| crystal | symmetry | method | calculated E<sub>g</sub> (direct) [eV] |
|---|---|---|---|
| Gd<sub>2</sub>GeI<sub>2</sub> | P-3m1, No. 164 | r²SCAN+rVV10 | 0.36 |
| Li7VF9 | Cm | r²SCAN+U | 3.92 |